Simulation summary

Formula & Space group & Theory & Nickel 3d occupation number per atom & Band center ε_3d − EF of occupied Ni states [eV] & Iridium 5d occupation number per atom & Band center ε_5d − EF of occupied Ir states [eV] & Gallium 4s occupation number per atom & Band center ε_4s − EF of occupied Ga states [eV] \\
\hline
Ga4IrNiSr2 & Amm2 & r²SCAN & 8.9 & -1.83 & 8.3 & -2.59 & 1.2 & -6.45 \\